{"compound": "orthorhombic ScGe₃", "space_group": "Cmcm", "system": "neutral Sc vacancy defect, 32-atom cell", "method": "DFT (LDA)", "near-Fermi-level density of states (DOS, window half-width ≈ 0.4 eV) [states/eV per atom]": 0.408}
{"compound": "hexagonal Mg₃Y₃AgCuZn", "space_group": "P6̄", "system": "neutral antisite Ag on the Y sublattice, 27-atom cell, from the pure elements", "method": "DFT (PBEsol)", "formation enthalpy [eV]": 1.11}
{"compound": "monoclinic NiSe₆F₂", "space_group": "C2/m", "method": "BEEF-vdW", "reciprocal of the direction-averaged inverse hole effective mass [m_e]": 0.771}
{"compound": "Ti2TaCu6", "space_group": "P6/mmm", "system": "(10-10) surface, 12.6 Å film", "method": "DFT (r2SCAN)", "near-Fermi-level density of states (DOS, window half-width ≈ 0.2 eV) [states/eV per atom]": 0.871}
{"compound": "orthorhombic Rh₂Sn(001) slab", "space_group": "Pnma", "system": "12.0 Å film", "method": "SOGGA", "work function φ [eV]": 4.55}
{"compound": "CaTaGe", "space_group": "P4/nmm", "system": "(101) surface, 3.6 Å film", "method": "optPBE-vdW", "near-Fermi-level density of states (DOS, window half-width ≈ 0.2 eV) [states/eV per atom]": 1.007}
{"compound": "tetragonal Ba₂AgZn₃Sn₄", "space_group": "P4̄m2", "system": "neutral native Ba interstitial, 30-atom cell, from the pure elements", "method": "DFT (r2SCAN)", "formation enthalpy [eV]": 3.41}
{"compound": "triclinic InGa₆P₇", "space_group": "P1", "system": "Ga-site Zn (site 2 of 3), 1 in 12", "method": "WC", "remark": "doubtful: it includes the strain energy of another functional's geometry", "substitution energy [eV]": 0.83}
{"compound": "scandium aluminate perovskite", "space_group": "Pnma", "method": "DFT (PBEsol)", "computed largest energy gap near the Fermi level [eV]": 4.641, "computed energy of the lowest unoccupied state relative to the highest occupied state [eV]": 4.641}
{"compound": "hexagonal SrPt₂Ge(101̄0) slab", "space_group": "P6₃/mmc", "system": "11.3 Å film", "method": "PET-MAD-S 1.6 (machine-learned potential)", "surface energy [J/m^2]": 1.40}
{"compound": "cubic double perovskite strontium aluminum niobate", "system": "Nb-site Ca, 1 in 4", "method": "DFT (r2SCAN)", "substitution energy [eV]": 8.94}
{"compound": "orthorhombic Ba₂MgPd₄In₃", "space_group": "C222", "system": "Ba-site Rb, 1 in 6", "method": "DFT (PBEsol)", "near-Fermi-level density of states (DOS, window half-width ≈ 0.4 eV) [states/eV per atom]": 0.512}
{"compound": "rhombohedral Sn₆SiGe₇", "space_group": "R3m", "method": "hybrid DFT (HSE06)", "ΔEf [eV/atom]": 0.09}
{"compound": "monoclinic Zr₂CoNi(010) slab", "space_group": "P2₁/m", "system": "6.0 Å film", "method": "hybrid DFT (HSE06)", "near-Fermi-level density of states (DOS, window half-width ≈ 0.2 eV) [states/eV per atom]": 0.529}
{"compound": "hexagonal TaIrAl", "space_group": "P6̄2m", "method": "DFT (r2SCAN)", "unit-cell parameter a [angstrom]": 7.432, "c-axis lattice parameter [angstrom]": 2.921, "calculated density [g cm⁻³]": 14.27, "mean distance to the closest neighbouring atom [angstrom]": 2.664, "minimum interatomic distance [angstrom]": 2.590}
{"compound": "hexagonal LiY₃", "space_group": "P6₃/mmc", "method": "r²SCAN-L", "near-Fermi-level density of states (DOS, window half-width ≈ 0.4 eV) [states/eV per atom]": 1.606}
{"compound": "orthorhombic lanthanum cuprate (La₂CuO₄)", "space_group": "Cmce", "system": "Cu-site Te, 1 in 4", "method": "hybrid DFT (HSE06)", "remark": "doubtful: it includes the strain energy of another functional's geometry", "substitution energy [eV]": 1.61}
{"compound": "monoclinic K₂ThAu₂Te₄(100) slab", "space_group": "C2/m", "system": "8.1 Å film", "method": "DFT (r2SCAN)", "surface energy [J/m^2]": 0.22}
{"compound": "monoclinic Mg₂Zn₅O₇", "space_group": "C2/m", "system": "Zn-site Cd (site 1 of 3), 1 in 15", "method": "DFT (PBEsol)", "substitution energy [eV]": 1.06}
{"compound": "tetragonal ordered Ga₀.₈Al₀.₂Sb(100) slab", "space_group": "I4̄m2", "system": "6.5 Å film", "method": "DFT (PBEsol)", "remark": "doubtful", "work function φ [eV]": 4.67}
{"compound": "rhombohedral Cd₃S₂Se", "space_group": "R3", "method": "DFT (PBEsol)", "computed largest energy gap near the Fermi level [eV]": 0.829, "computed energy of the lowest unoccupied state relative to the highest occupied state [eV]": 0.829}
{"compound": "hexagonal Rh₆In₃B₂Sn₂", "space_group": "P6̄2m", "system": "neutral Rh vacancy defect, 26-atom cell", "method": "DFT (r2SCAN)", "largest displacement magnitude among host-lattice atoms [angstrom]": 0.117}
{"compound": "tetragonal RhAl₈(100) slab", "space_group": "I4/mmm", "system": "4.2 Å film", "method": "DFT (PBEsol)", "work function φ [eV]": 4.30}
{"compound": "monoclinic Ba₂In₂Bi₂P(010) slab", "space_group": "C2/m", "system": "10.8 Å film", "method": "DFT (r2SCAN)", "remark": "doubtful", "near-Fermi-level density of states (DOS, window half-width ≈ 0.2 eV) [states/eV per atom]": 0.293}